DFT results

compound & space group & system & functional & remark & result \\
\hline
TaSiC2 & P3m1 & Nb substituting for Ta (site 1 of 4), 1 in 12 & GGA-PBE & doubtful: the average over energy may be far from the value at the Fermi level itself, and can even change the other way & D(E) averaged from about 0.4 eV below to about 0.4 eV above E$_{F}$ 0.244 states/eV per atom \\
NbWS$_{3}$Se & P3m1 & neutral S vacancy defect (VS) (site 2 of 3), 24-atom cell & PBE+D3(BJ) & doubtful & D(E) averaged from about 0.4 eV below to about 0.4 eV above E$_{F}$ 0.429 states/eV per atom \\
zinc-blende GaBi & F-43m & - & PBEsol+D3 & - & D(E) averaged from about 0.4 eV below to about 0.4 eV above E$_{F}$ 0.102 states/eV per atom \\
TaWS$_{4}$ & P-6m2 & - & rVV10 & - & D(E) averaged from about 0.4 eV below to about 0.4 eV above E$_{F}$ 0.333 states/eV per atom \\
fluorite-type CoSi2 & Fm-3m & neutral Si vacancy, 48-atom cell & GGA-PBE & doubtful & D(E) averaged from about 0.4 eV below to about 0.4 eV above E$_{F}$ 0.440 states/eV per atom \\
W2GeSi3 & P2/m & - & rev-vdW-DF2 & - & D(E) averaged from about 0.4 eV below to about 0.4 eV above E$_{F}$ 0.163 states/eV per atom \\
Al$_{2}$Cu & P-3m1 & neutral Al vacancy defect (VAl), under +2% of biaxial strain in the (0001) plane ({111} on the underlying cubic axes), 27-atom cell & GGA-PBEsol & doubtful & D(E) averaged from about 0.4 eV below to about 0.4 eV above E$_{F}$ 0.359 states/eV per atom \\
NiPt$_{3}$Si$_{4}$ & Pm & - & r²SCAN & - & D(E) averaged from about 0.4 eV below to about 0.4 eV above E$_{F}$ 0.258 states/eV per atom \\
Ti3V2Ge3 & P63/mcm & W substituting for V, 1 in 8 & LAK & - & D(E) averaged from about 0.4 eV below to about 0.4 eV above E$_{F}$ 0.652 states/eV per atom \\
RuCu$_{2}$Al$_{6}$ & Cmmm & - & LAK & - & D(E) averaged from about 0.4 eV below to about 0.4 eV above E$_{F}$ 0.416 states/eV per atom \\
delta-titanium nitride & - & neutral N vacancy defect (VN), 32-atom cell & LDA & - & D(E) averaged from about 0.4 eV below to about 0.4 eV above E$_{F}$ 0.410 states/eV per atom \\
SnO (tin monoxide) & - & In at the Sn position (InSn) in a sheet, 12.5% In & GGA-PBEsol & doubtful: the average over energy may be far from the value at the Fermi level itself, and can even change the other way & D(E) averaged from about 0.4 eV below to about 0.4 eV above E$_{F}$ 0.182 states/eV per atom \\
NbC (niobium carbide) & I4/mmm & under +1.6% of biaxial strain in the (001) plane & GGA-PBE & - & D(E) averaged from about 0.4 eV below to about 0.4 eV above E$_{F}$ 0.389 states/eV per atom \\
Na$_{3}$AgIn$_{2}$ & Fd-3m & neutral Ag vacancy defect (VAg), 24-atom cell & LAK & doubtful: the average over energy may be far from the value at the Fermi level itself, and can even change the other way & D(E) averaged from about 0.4 eV below to about 0.4 eV above E$_{F}$ 0.326 states/eV per atom \\
Be$_{2}$Cu & Fd-3m & Zn at the Cu position (ZnCu), 1 in 8 & r²SCAN & - & D(E) averaged from about 0.4 eV below to about 0.4 eV above E$_{F}$ 0.156 states/eV per atom \\
ZrTa$_{2}$Si$_{9}$C$_{12}$ & P31m & - & GGA-PBE & - & D(E) averaged from about 0.4 eV below to about 0.4 eV above E$_{F}$ 0.230 states/eV per atom \\
Ba$_{3}$N & P-31m & - & r2SCAN+D4 & - & D(E) averaged from about 0.4 eV below to about 0.4 eV above E$_{F}$ 0.767 states/eV per atom \\
IrRhCu6 & P-6m2 & - & GGA-PBEsol & - & D(E) averaged from about 0.4 eV below to about 0.4 eV above E$_{F}$ 0.837 states/eV per atom \\
Co2NiSi6 & P-3m1 & neutral Co-on-Si antisite (next to 4 Co), 36-atom cell & vdW-DF-cx & - & D(E) averaged from about 0.4 eV below to about 0.4 eV above E$_{F}$ 0.339 states/eV per atom; spin polarisation near the Fermi level -2.66 %; M$_{tot}$ per cell 0.912 μB; largest local magnetic moment (spin contribution) 0.696 μB \\
tetragonal WSi2 & I4/mmm & Ge substituting for Si, 1 in 18 & GGA-PBEsol & - & D(E) averaged from about 0.4 eV below to about 0.4 eV above E$_{F}$ 0.145 states/eV per atom \\
Ti2TaNbSi2Ge2 & Pmm2 & - & BLYP & - & D(E) averaged from about 0.4 eV below to about 0.4 eV above E$_{F}$ 0.499 states/eV per atom \\
HfZr3CN3 & P3m1 & O substituting for N (next to 1 C, 3 Hf, 1 N and 3 Zr), 16.7% O & WC & - & D(E) averaged from about 0.4 eV below to about 0.4 eV above E$_{F}$ 0.260 states/eV per atom \\
Hf$_{7}$ZrC$_{8}$ & P4/mmm & - & revPBE & - & D(E) averaged from about 0.4 eV below to about 0.4 eV above E$_{F}$ 0.143 states/eV per atom \\
TaMoS2Se2 & P-6m2 & P substituting for S, 1 in 8 & PBE+D3(BJ) & - & D(E) averaged from about 0.4 eV below to about 0.4 eV above E$_{F}$ 0.441 states/eV per atom \\
ZrTi$_{2}$VC$_{4}$ & Pmmm & Nb at the vanadium position (Nb$_\text{V}$), 1 in 4 & revTPSS & - & D(E) averaged from about 0.4 eV below to about 0.4 eV above E$_{F}$ 0.305 states/eV per atom \\
C15 ScIr2 & Fd-3m & Pt substituting for Ir, 25% Pt & r²SCAN & - & D(E) averaged from about 0.4 eV below to about 0.4 eV above E$_{F}$ 0.785 states/eV per atom \\
ZrN (zirconium nitride) & P6$_{3}$/mmc & neutral H interstitial defect (H$_\text{i}$), 36-atom cell & LDA & - & D(E) averaged from about 0.4 eV below to about 0.4 eV above E$_{F}$ 0.257 states/eV per atom \\
In$_{3}$GaAs$_{2}$Sb$_{2}$ & Pm & - & PBE+D3(BJ) & - & D(E) averaged from about 0.4 eV below to about 0.4 eV above E$_{F}$ 0.406 states/eV per atom \\
Ba$_{2}$LaCu$_{3}$O$_{6}$ & P4/mmm & neutral O vacancy defect (VO) (5-fold site), 24-atom cell & AM05 & doubtful & D(E) averaged from about 0.4 eV below to about 0.4 eV above E$_{F}$ 0.239 states/eV per atom \\
CoPtNi & I4mm & neutral Ni on the Co site (NiCo), 27-atom cell & GGA-PBEsol & - & D(E) averaged from about 0.4 eV below to about 0.4 eV above E$_{F}$ 1.201 states/eV per atom; spin polarisation near the Fermi level -56.70 %; M$_{tot}$ per cell 24.04 μB; largest local magnetic moment (spin contribution) 1.828 μB \\
Ta$_{2}$VN$_{3}$ & P-6 & - & GGA-PBEsol & - & D(E) averaged from about 0.4 eV below to about 0.4 eV above E$_{F}$ 0.267 states/eV per atom \\
SrNbO$_{3}$ & C2/m & N at the O position (NO) (4-fold site), 1 in 18 & LDA & - & D(E) averaged from about 0.4 eV below to about 0.4 eV above E$_{F}$ 0.226 states/eV per atom \\